crystal; case; method; remark; energy barrier for migration along [1̄11] of the pair formed by Al on a Mo site and a Mo vacancy [eV]; energy barrier for migration along [11̄2] of the pair formed by Al on a Mo site and a Mo vacancy [eV]
interfacial diffusion of Al at the Mo(110)/TiN(111) coincidence interface with Ti-terminated TiN; matched at 14:13 surface cells, rotated by 0.8°, TiN strained by 0.2% and -2.7%; GGA-PBEsol; "the same calculation in r2SCAN missed its lab check; an idealized interface"; 1.39; 1.39